Calculated properties

* SnPtSe2S2, two-dimensional structure: PBEsol ionization potential 5.4 eV
* monoclinic GaAlN2 (Cm, No. 8), V_N[0] defect (site 2 of 6), 24-atom cell, from the pure elements: PBEsol defect formation energy 3.7 eV